{"formula": "an antiparallel bilayer of ZrS2 on GaSe in AbbA AcB stacking", "case": "sites lettered from the bottom, anions in capitals, strained to a common lattice", "xc": "HSE06-D3(BJ) on r2SCAN+rVV10 geometries", "remark": "not checked against measurements; sensitive to the layer spacing, which this method didn't relax", "stacking energy relative to AbbA BaC [meV per unit cell]": 93.03}
{"formula": "antiparallel bilayer of CdI2-type PbCl2 on InSe in AbbA CbA stacking", "case": "stacking sequence read from the bottom up, capital letters denote anions, lattice-matched by strain", "xc": "LDA", "remark": "not checked against measurements", "stacking energy relative to AbbA BaC [meV per unit cell]": 0.79, "interlayer distance between facing atomic planes [Å]": 2.760, "electrostatic potential jump from the vacuum below to the vacuum above [mV]": 103.2, "in-plane rigid-layer mode frequency [cm^-1]": 15.5, "rigid-layer breathing mode frequency [cm^-1]": 24.7}
{"formula": "antiparallel bilayer of HfS2 on GaS midway between AbbA BaC and AbbA CbA stacking", "case": "stacking sequence read from the bottom up, capital letters denote anions, lattice-matched by strain", "xc": "optB86b-vdW", "remark": "not checked against measurements; sensitive to the choice of valence shells", "stacking energy relative to AbbA BaC [meV per unit cell]": 6.04, "interlayer distance between facing atomic planes [Å]": 3.161}
{"formula": "an antiparallel bilayer of ZrSe2 on GaSe midway between AbbA BaC and AbbA CbA stacking", "case": "sites lettered from the bottom, anions in capitals, strained to a common lattice", "xc": "r2SCAN+rVV10", "remark": "not checked against measurements", "stacking energy relative to AbbA BaC [meV per unit cell]": 6.69, "interlayer distance between facing atomic planes [Å]": 3.313, "electrostatic potential jump from the vacuum below to the vacuum above [mV]": -76.9}
{"formula": "AbbA CbA structure of the antiparallel (AP) bilayer with SnS2 above GaS", "case": "stacking sequence read from the bottom up, capital letters denote anions, lattice-matched by strain", "xc": "optB86b-vdW", "remark": "not checked against measurements; sensitive to the choice of valence shells", "stacking energy relative to AbbA BaC [meV per unit cell]": -2.89, "interlayer distance between facing atomic planes [Å]": 3.028}
{"formula": "antiparallel bilayer of PtSe2 on GaSe with its upper layer shifted 5/12 of the cell's long diagonal from AbbA AcB stacking", "case": "sites lettered from the bottom, anions in capitals, strained to a common lattice, AbbA BaC is at 1/3", "xc": "r2SCAN+rVV10", "remark": "not checked against measurements", "stacking energy relative to AbbA BaC [meV per unit cell]": 8.64, "interlayer distance between facing atomic planes [Å]": 3.285, "electrostatic potential jump from the vacuum below to the vacuum above [mV]": -118.7}
{"formula": "AbbA CbA structure of the antiparallel (AP) bilayer with SnS2 above GaSe", "case": "stacking sequence read from the bottom up, capital letters denote anions, lattice-matched by strain", "xc": "LDA", "remark": "not checked against measurements", "stacking energy relative to AbbA BaC [meV per unit cell]": -2.85, "interlayer distance between facing atomic planes [Å]": 2.888, "electrostatic potential jump from the vacuum below to the vacuum above [mV]": -138.3, "in-plane rigid-layer mode frequency [cm^-1]": 19.4, "rigid-layer breathing mode frequency [cm^-1]": 28.7}
{"formula": "antiparallel stack of one upper PtS2 layer and one lower GaS layer with the AbbA AcB stacking pattern", "case": "stacking sequence read from the bottom up, capital letters denote anions, lattice-matched by strain", "xc": "rev-vdW-DF2", "remark": "not checked against measurements; sensitive to the choice of valence shells", "stacking energy relative to AbbA BaC [meV per unit cell]": 69.50, "interlayer distance between facing atomic planes [Å]": 3.675}